DFT results

At the r2SCAN level, the (110) surface of Rh5CoAl4 (P4/mmm) (8.3 Å film) shows a magnetic moment of 0.32 μB per atom. According to r2SCAN, cubic tungsten trisulfide (Pm$\bar{3}$m) has a lattice constant a of 4.661 Å, a density of 4.591 g/cm³, a mean distance to the nearest neighbour of 2.331 Å and a mean distance from S to its 2 nearest neighbours of 2.331 Å. According to r2SCAN, a neutral S vacancy (next to 1 Hf and 2 Re) in HfRe3S4Te4 (R3m) (24-atom cell) has a density of states within about 0.4 eV of the Fermi level of 0.499 states/eV per atom. According to PBEsol+DMFT, a Ga-on-Mg substitution ($\mathrm{Ga_{Mg}}$) in cubic TiMg$_6$O$_8$ (Fm$\bar{3}$m) (Ga doping level: 4.17%) has a largest lasting moment of a d shell in the paramagnet of 0.031 μB and a largest instantaneous moment of a d shell of 1.104 μB. At the r2SCAN level, a Pb-on-Ru substitution ($\mathrm{Pb_{Ru}}$) in CsCl-type RuV (1 in every 16 substituted) shows a lattice constant a of 3.009 Å, a mean distance from the doped site to its 8 nearest neighbours of 2.715 Å and a change in volume per atom of 2.333 %. At the r2SCAN level, a Ga-on-Ta substitution ($\mathrm{Ga_{Ta}}$) (site 2 of 2) in 4H(b)-tantalum diselenide (1 in every 12 substituted) (remark: doubtful: it includes the strain energy of another functional's geometry) shows a substitution energy of 3.14 eV. At the r2SCAN level, tetragonal Sn$_4$Co (I4$_1$/acd) shows a density of states within about 0.4 eV of the Fermi level of 0.429 states/eV per atom. At the r2SCAN+rVV10 level, a N-on-P substitution ($\mathrm{N_{P}}$) in langasite-type Mn$_3$Pb$_3$P$_2$TeO$_{14}$ (1 in every 4 substituted) (remark: not the ground state) shows a net spin moment of the cell of 30 μB and a largest spin moment on one atom of 4.229 μB. According to r2SCAN, Li substituting for Ag (site 2 of 3) in Ca4MgAg3 (P4/mmm) (1 in 12) has a lattice constant a of 5.281 Å, a lattice constant c of 7.685 Å, a mean distance from the doped site to its 14 nearest neighbours of 3.542 Å and a change in volume per atom of 1.602 %. At the MACE-MPA-0 (machine-learned potential) level, the (100) monoclinic TcSrO$_3$ surface (C2/m) (d$_{slab}$ = 18.2 Å) shows a surface energy of 0.58 J/m². According to N12-SX, a sheet of PtNiS4 (P2/m) (1 layer) has a computed band gap of 1.50 eV. According to SCAN+rVV10, the (001) surface of Ag2Cu3Al (P2/m) (13.1 Å film) has a density of states within about 0.2 eV of the Fermi level of 0.274 states/eV per atom. At the PBEsol level, an Al-on-Si substitution ($\mathrm{Al_{Si}}$) in rhombohedral HfGe$_2$Si$_3$N$_8$ (R$\bar{3}$m) (1 in every 6 substituted) shows a computed widest gap near the Fermi level of 0.980 eV and a computed gap between filled and empty levels of 0.000 eV. According to PET-OMat-S (machine-learned potential), orthorhombic Au$_4$SrBa (Immm) has a formation energy of -0.75 eV per atom. At the LDA level, tetragonal SnPt$_{12}$Y$_3$ (P4/mmm) shows a density of states within about 0.4 eV of the Fermi level of 0.600 states/eV per atom. At the r2SCAN level, the (010) monoclinic Ga$_2$CuSc$_2$ surface (C2/m) (d$_{slab}$ = 4.1 Å) shows a density of states within about 0.2 eV of the Fermi level of 0.883 states/eV per atom. According to r2SCAN, a Pb-on-In substitution ($\mathrm{Pb_{In}}$) (site 2 of 3) in tetragonal In$_3$Sc$_5$N$_8$ (P4mm) (Pb doping level: 16.7%) (remark: doubtful) has a net spin moment of the cell of 0.230 μB and a largest spin moment on one atom of 0.055 μB. According to HSE06, Zr substituting for Hf (14-fold site) in Hf2Pt (Fd-3m) (1 in 16) has a computed widest gap near the Fermi level of 0.358 eV and a computed gap between filled and empty levels of 0.358 eV. According to PET-MAD-S 1.6 (machine-learned potential), a neutral Zn vacancy (site 4 of 4) in Ta3MoZn8 (P3m1) (36-atom cell, from the pure elements) has a formation energy of 1.55 eV. According to PBEsol+DMFT, the (10-10) surface of TlCoCl3 (P63/mmc) (11.7 Å film) has a largest lasting moment of a d shell in the paramagnet of 2.865 μB and a largest instantaneous moment of a d shell of 2.890 μB. According to PET-OMat-S+D3(BJ) (machine-learned potential), Hf2PtS4Se2 (P3m1) has a formation energy of -1.21 eV per atom. At the PBEsol level, the (100) monoclinic Zn$_3$Cd$_2$S$_5$ surface (C2) (d$_{slab}$ = 13.2 Å) shows a surface energy of 0.89 J/m². At the PBEsol level, the (010) triclinic magnesium titanate surface (P$\bar{1}$) (d$_{slab}$ = 9.7 Å) shows an ionization energy of 7.31 eV. According to r2SCAN+SOC, the (100) tetragonal PtHf$_2$Si$_2$ surface (P4/mbm) (d$_{slab}$ = 6.3 Å) (remark: doubtful: it includes the strain energy of another functional's geometry) has a surface energy of 1.93 J/m².